First-principles data

When Br6 Mg1 Pb1 Sn1 [No. 149] is calculated with PBE0 (remark: doubtful: it includes the strain energy of another functional's geometry), the ΔE$_{mix}$ vs. P$\bar{3}$1m MgSn$_{2}$Br$_{6}$ and P$\bar{3}$1m MgPb$_{2}$Br$_{6}$ is 0.022 meV/atom.